At the DFT-PBE level, CoPt₂Si₆ (P-3m1) shows a density of 7.539 g/cm3, an average nearest-neighbor distance of 2.382 Å, a unit cell dimension a of 3.959 Å, a cell parameter along the c axis of 10.02 Å and a mean distance d_avg of the 8 nearest atoms from the Pt site of 2.501 Å.

According to DFT-PBEsol, NbO₄Zr (P-4m2) has a density of 6.447 g/cm3, an average nearest-neighbor distance of 2.056 Å, a unit cell dimension a of 3.555 Å, a cell parameter along the c axis of 5.055 Å and a mean distance d_avg of the 4 nearest atoms from the Nb site of 2.040 Å.

According to DFT-PBEsol, CoGePdSi (Pm) has a density of 8.176 g/cm3, an average nearest-neighbor distance of 2.332 Å, a unit cell dimension a of 5.421 Å, a lattice constant b of 3.289 Å, a cell parameter along the c axis of 6.062 Å and a ∠(a, c) of the conventional cell of 90.49 deg.

At the rev-vdW-DF2 level, H₂SSn₂ (C2/m) shows a density of 4.776 g/cm3, an average nearest-neighbor distance of 2.107 Å, a unit cell dimension a of 9.114 Å, a lattice constant b of 7.482 Å, a cell parameter along the c axis of 5.547 Å and a ∠(a, c) of the conventional cell of 93.45 deg.

At the DFT-PBE level, BaMn₂O₆Sr (Fm-3m) (remark: not the ground state) shows a density of 6.033 g/cm3, an average nearest-neighbor distance of 2.111 Å, a unit cell dimension a of 7.799 Å and a mean distance d_avg of the 6 nearest atoms from the Mn site of 1.950 Å.

At the DFT-PBEsol level, CoNiSi₂ (Pmn2₁) shows a density of 6.223 g/cm3, an average nearest-neighbor distance of 2.255 Å, a unit cell dimension a of 3.137 Å, a lattice constant b of 5.167 Å, a cell parameter along the c axis of 5.723 Å and a mean distance d_avg of the 10 nearest atoms from the Co site of 2.459 Å.

At the DFT-r2SCAN level, Al₂CO (P-6m2) shows a density of 3.263 g/cm3, an average nearest-neighbor distance of 1.990 Å, a unit cell dimension a of 3.447 Å, a cell parameter along the c axis of 4.055 Å and a mean distance d_avg of the 4 nearest atoms from the Al site of 1.999 Å. In the lab, Al2CO (wurtzite type, P63mc) shows a density of 3.09 g/cm³ (X-ray density, x-ray diffraction).

According to DFT-PBEsol, AlO₃Y (R3) has a density of 4.763 g/cm3, an average nearest-neighbor distance of 1.985 Å, a unit cell dimension a of 5.384 Å, a cell parameter along the c axis of 13.66 Å and an Y-site bond distance averaged over the first neighbor shell of 2.209 Å. Measurements on AlO3Y (perovskite, Pnma) find a density of 5.35 g/cm³ (from unit-cell volume).

According to DFT-PBEsol, InGaSb2 (P3m1) has a density of 5.619 g/cm3, an average nearest-neighbor distance of 2.714 Å, a unit cell dimension a of 4.461 Å, a cell parameter along the c axis of 14.68 Å and a mean distance d_avg of the 4 nearest atoms from the Sb site of 2.740 Å.

At the DFT-r2SCAN level, Na₂O₄SiZn (C222₁) shows a density of 3.346 g/cm3, an average nearest-neighbor distance of 1.834 Å, a unit cell dimension a of 7.504 Å, a lattice constant b of 7.566 Å, a cell parameter along the c axis of 7.114 Å and a mean distance d_avg of the 4 nearest atoms from the Zn site of 1.955 Å. In the lab, Na2O4SiZn (Pc) shows a density of 3.4 g/cm³ (single crystal).

At the DFT-PBEsol level, GeO₇SiY₂ (Cm) shows a density of 4.376 g/cm3, an average nearest-neighbor distance of 1.783 Å, a unit cell dimension a of 6.912 Å, a lattice constant b of 9.043 Å, a cell parameter along the c axis of 4.846 Å and a ∠(a, c) of the conventional cell of 102.0 deg.

At the DFT-PBE level, HfN₄TaTi₂ (P2/m) shows a density of 10.13 g/cm3, an average nearest-neighbor distance of 2.170 Å, a unit cell dimension a of 5.350 Å, a lattice constant b of 3.094 Å, a cell parameter along the c axis of 5.368 Å and a ∠(a, c) of the conventional cell of 109.4 deg.

According to DFT-PBE, B2 RuSc has a density of 7.313 g/cm3, an average nearest-neighbor distance of 2.782 Å, a unit cell dimension a of 3.213 Å and a mean distance d_avg of the 8 nearest atoms from the Sc site of 2.782 Å. Experimentally, RuSc (Pm-3m) has a density of 7.4 g/cm³ (B2) and a = 3.203 Å (CsCl type).

According to DFT-PBEsol, HfTiNb2N4 (Pmm2) has a density of 9.332 g/cm3, an average nearest-neighbor distance of 2.176 Å, a unit cell dimension a of 2.989 Å, a lattice constant b of 5.400 Å, a cell parameter along the c axis of 5.162 Å and a mean distance d_avg of the 6 nearest atoms from the Ti site of 2.181 Å.

According to DFT-PBE, CuAu-ordered AsGa₂P has a density of 4.580 g/cm3, an average nearest-neighbor distance of 2.421 Å, a unit cell dimension a of 3.979 Å, a cell parameter along the c axis of 5.618 Å and a mean distance d_avg of the 4 nearest atoms from the Ga site of 2.436 Å.

At the DFT-PBEsol level, SSeZn₂ (F-43m) shows a density of 4.827 g/cm3, an average nearest-neighbor distance of 2.357 Å and a unit cell dimension a of 11.00 Å.

According to DFT-PBE, GeLi₂Zn (F-43m) has a density of 4.281 g/cm3, an average nearest-neighbor distance of 2.675 Å, a unit cell dimension a of 6.177 Å and a mean distance d_avg of the 8 nearest atoms from the Zn site of 2.675 Å. As measured, it has a = 6.123 Å (cubic, single crystal, 298 K, single-crystal X-ray diffraction). As measured, GeLi2Zn (low-temperature β, Li2ZnSi type, P-3m1) has a density of 3.77 g/cm³ (X-ray density, X-ray diffraction).

At the DFT-PBEsol level, PdRu (P4/mmm) shows a density of 12.40 g/cm3, an average nearest-neighbor distance of 2.670 Å, a unit cell dimension a of 2.670 Å, a cell parameter along the c axis of 3.897 Å and a mean distance d_avg of the 12 nearest atoms from the Pd site of 2.699 Å.

At the DFT-PBEsol level, Cd₃HgSe₄ (P-43m) shows a density of 6.268 g/cm3, an average nearest-neighbor distance of 2.634 Å, a unit cell dimension a of 6.093 Å and a mean distance d_avg of the 4 nearest atoms from the Hg site of 2.661 Å.

At the DFT-PBE level, TaWN2 (P3m1) shows a density of 13.00 g/cm3, an average nearest-neighbor distance of 1.978 Å, a unit cell dimension a of 3.052 Å, a cell parameter along the c axis of 12.44 Å and a mean distance d_avg of the 4 nearest atoms from the W site of 2.057 Å.

At the DFT-PBEsol level, Cl₆CuDyRb₂ (Fm-3m) shows a density of 3.854 g/cm3, an average nearest-neighbor distance of 2.706 Å, a unit cell dimension a of 10.17 Å and a mean distance d_avg of the 12 nearest atoms from the Rb site of 3.595 Å.

At the DFT-PBE level, Ga₂N₄NbTa (P-6m2) shows a density of 9.519 g/cm3, an average nearest-neighbor distance of 2.147 Å, a unit cell dimension a of 2.985 Å, a cell parameter along the c axis of 10.61 Å and a mean distance d_avg of the 6 nearest atoms from the Ga site of 2.119 Å.

At the PBE+D3(BJ) level, NbSeTe (P-3m1) shows a density of 7.087 g/cm3, an average nearest-neighbor distance of 2.657 Å, a unit cell dimension a of 3.532 Å, a cell parameter along the c axis of 12.99 Å and a mean distance d_avg of the 6 nearest atoms from the Nb site of 2.693 Å.

According to DFT-r2SCAN, IrSi2 (Fm-3m) (+2.4% uniaxial strain along [001]) has a density of 8.997 g/cm3, an average nearest-neighbor distance of 2.461 Å, a shortest Si–neighbor distance in the first coordination shell of 2.461 Å, a d_max from Si to its first coordination shell of 2.461 Å and an average strain perpendicular to the loading direction of -1.133 %.